First-principles data

Within PBEsol, the (001) surface of BaPdGe (space group P213) (6.7 Å film) is found to have a surface energy of 0.93 J m⁻².

Substitutional arsenic on the germanium site in Si4C3Ge (space group Amm2, No. 38) (substitution level 1/4) was studied in MS2 (remark: doubtful: it includes the strain energy of another functional's geometry), where its substitution energy E_sub equals -0.79 eV.

Within r2SCAN+rVV10, the L12 ScRh3(311) surface (4.7 Å thin film) is found to have an electronic DOS in a window of about ±0.2 eV centered on the Fermi energy of 1.558 states/eV per atom.

Within AM05, manganese monoselenide (space group R-3m, No. 166) (remark: not the ground state) is found to have an electronic DOS in a window of about ±0.4 eV centered on the Fermi energy of 0.765 states/eV per atom, an electron spin polarization in an energy window around EF of -14.92 % and a largest single-site spin moment (m_max) of 3.782 Bohr magnetons.

Within HSE06, Hf6InN (space group R-3, No. 148) is found to have a computed band gap of 0.00 eV.

Within optB86b-vdW, a neutral W vacancy (site 1 of 5) in W5MoIr5Cu (space group Pm) (24-atom cell) is found to have an electronic DOS in a window of about ±0.4 eV centered on the Fermi energy of 0.749 states/eV per atom.

SrCuSi2 (space group P21/m, No. 11) was studied in PET-MAD-S 1.6 (machine-learned potential) (remark: doubtful: this method may have relaxed the cell to another structure than the given one), where its atomic volume equals 19.1 A^3/atom.

Within HSE06, the La2Rh3Ge(10-10) surface (space group P63/mmc, No. 194) (9.7 Å thin film) (remark: doubtful: it includes the strain energy of another functional's geometry) is found to have a surface energy of 1.19 J m⁻².

Within rVV10, a 2D sheet of Sn3Ge2S5Se5 (space group Cm, No. 8) (layer count 1) is found to have a computed band gap of 0.31 eV.

Within GAM, the (001) surface of CdZrF6 (space group Fm-3m) (12.7 Å film) is found to have a valence band maximum below the vacuum level of 9.59 eV.

Within PBEsol, CaMnIrGe2 (space group I-4m2, No. 119) is found to have an electronic DOS in a window of about ±0.4 eV centered on the Fermi energy of 0.450 states/eV per atom, an electron spin polarization in an energy window around EF of -21.57 %, an arithmetic mean of the Voigt and Reuss shear moduli of 59.68 GPa, a polycrystalline Young's modulus (Hill) of 152.6 GPa, an elastic stiffness coefficient c11 of 187.5 GPa and an elastic stiffness coefficient c12 of 74.02 GPa.

A neutral C vacancy (site 3 of 4) in Hf6NbC7 (space group R-3m) (42-atom cell) was studied in PBEsol, where its electronic DOS in a window of about ±0.4 eV centered on the Fermi energy equals 0.206 states/eV per atom.

Within vdW-DF-cx, the strontium zincate(11-20) surface (space group R-3m, No. 166) (3.8 Å thin film) is found to have an electron affinity χ of 1.64 eV.

Within PET-OMat-S (machine-learned potential), the AgH3NBr(010) surface (space group P21/m, No. 11) (8.9 Å thin film) is found to have a surface energy of 0.07 J m⁻².

Pt substituting for Ni in Fe2NiGa (space group P4/mmm) (25% Pt) was studied in optB88-vdW, where its electronic DOS in a window of about ±0.4 eV centered on the Fermi energy equals 0.740 states/eV per atom, its electron spin polarization in an energy window around EF equals -50.07 %, its M_tot per cell equals 19.78 Bohr magnetons and its largest single-site spin moment (m_max) equals 2.364 Bohr magnetons.

AgCu2Al (space group P4mm, No. 99) was studied in r2SCAN+D3(BJ)+SOC, where its electronic DOS in a window of about ±0.2 eV centered on the Fermi energy equals 0.265 states/eV per atom and its mean carrier speed at the Fermi energy equals 10.77 10⁵ m/s.

Within r2SCAN, Cu4Mg2SiGeSe4S4 (space group Amm2) is found to have a formation enthalpy of -0.70 eV/atom.

Within HISS, BaCeN2 (space group P63/mmc, No. 194) is found to have a computed minimum direct band gap of 2.002 eV.

Within HSE06, substitutional lutetium on the yttrium site in Y3Rh9Sn3Si2 (space group P-62m, No. 189) (substitution level 1/6) is found to have an electronic DOS in a window of about ±0.4 eV centered on the Fermi energy of 0.188 states/eV per atom.

A neutral Ti-on-Zn antisite (next to 4 Ni and 8 Zn) in Ti2NiZn5 (space group I4/mmm) (32-atom cell) was studied in LDA, where its electronic DOS in a window of about ±0.4 eV centered on the Fermi energy equals 0.667 states/eV per atom.

the Zr4NS(110) surface (space group I41md, No. 109) (8.4 Å thin film) was studied in LDA (remark: doubtful: it includes the strain energy of another functional's geometry), where its surface energy equals 2.12 J m⁻².

A neutral carbon vacancy defect (next to 4 Hf and 2 Ti) in HfTi2C2N (space group I4mm, No. 107) (supercell of 30 atoms) was studied in optPBE-vdW, where its electronic DOS in a window of about ±0.4 eV centered on the Fermi energy equals 0.280 states/eV per atom.

Within r2SCAN+SOC, a neutral germanium vacancy defect in CaCo2SiGe (space group I4mm, No. 107) (25-atom supercell, referenced to the pure elements) is found to have a formation energy E_f of 3.48 eV.

A 2D sheet of MnC2O6 (space group R-3, No. 148) (layer count 1) was studied in PBEsol+SOC, where its magnetization M equals 0.33 μB per atom.